Computed values

We ran ωB97M-V//ωB97X-D3(BJ) on gaseous SiCl2(NH2)2 (name: diaminodichlorosilane) (remark: the ion is at best metastable) and found that its Si 3p weight in the excess-electron MO of the relaxed anion is 28 %, its Si 3s weight in the excess-electron MO of the relaxed anion is 26 %, its Cl 3p weight in the excess-electron MO of the relaxed anion is 21 %, its N 2p weight in the excess-electron MO of the relaxed anion is 16 %, its residual weight of the relaxed anion's extra-electron orbital after projecting out the occupied free-atom shells is 7 % and its r.m.s. radius of the attached electron's orbital in the geometry-optimised anion is 2.0 angstrom. When gaseous SiMe2(SiH3) (name: dimethyl(silyl)silicon) is calculated with ωB97M-V//ωB97X-D3(BJ), the Si 3p weight in the excess-electron MO of the relaxed anion is 65 %, the Si 3s weight in the excess-electron MO of the relaxed anion is 19 %, the H 1s weight in the excess-electron MO of the relaxed anion is 10 % and the r.m.s. radius of the attached electron's orbital in the geometry-optimised anion is 2.0 angstrom. We ran ωB97M-V//ωB97X-D3(BJ) on gaseous Si(SiH3) (name: (silyl)silicon) and found that its Si 3p weight in the excess-electron MO of the relaxed anion is 92 %, its H 1s weight in the excess-electron MO of the relaxed anion is 6 % and its r.m.s. radius of the attached electron's orbital in the geometry-optimised anion is 1.9 angstrom. We ran ωB97M-V//ωB97X-D3(BJ) on gaseous SiMe2(SH) (name: dimethyl(sulfanyl)silicon) and found that its Si 3p weight in the excess-electron MO of the relaxed anion is 57 %, its Si 3s weight in the excess-electron MO of the relaxed anion is 21 %, its H 1s weight in the excess-electron MO of the relaxed anion is 9 %, its C 2p weight in the excess-electron MO of the relaxed anion is 5 % and its r.m.s. radius of the attached electron's orbital in the geometry-optimised anion is 1.9 angstrom.